DFT results

| Formula | Space group | Method | Energy at which direct absorption first reaches 1 per micrometre [eV] | Calculated excess of the optical onset over the energy gap [eV] | Energy at which direct absorption first reaches 10 per micrometre [eV] | Absorption coefficient at 589 nm from direct transitions [per μm] | Ideal solar cell efficiency for a 0.5 μm thick absorber with direct absorption only [%] |
|---|---|---|---|---|---|---|---|
| La5V2O12 | C2 | r²SCAN+U shifted to the HSE06 gap | 3.00 | 0.13 | 3.08 | 0.00 | 2.2 |
| Pb2SnO4 | P4_2/mbc | r²SCAN shifted to the HSE06 gap | 3.33 | 0.10 | 3.68 | 0.00 | 2.0 |
| C14H26N2O12Zn | P-1 | r²SCAN+rVV10 shifted to the HSE06 gap | 4.56 | 0.34 | 4.87 | 0.00 | 0.0 |
| C13H21NO3 | P2_1 | r²SCAN+rVV10 shifted to the HSE06 gap | 4.85 | 0.01 | 7.01 | 0.00 | 0.0 |
| Fe2(SeO3)3 | P6_3/m | r²SCAN+U shifted to the HSE06 gap | 3.71 | 0.05 | 3.83 | 0.00 | 0.5 |
| Li2Be2O3 | C2/c | r²SCAN shifted to the HSE06 gap | 8.52 | 0.04 | 9.04 | 0.00 | 0.0 |
| C2H6N8O3Pb | P2_1/c | r²SCAN+rVV10 shifted to the HSE06 gap | 5.36 | 0.10 | 5.57 | 0.00 | 0.0 |
| TlScIn2Cl6 | R-3 | r²SCAN+rVV10 shifted to the HSE06 gap | 3.64 | 0.06 | 3.84 | 0.00 | 0.7 |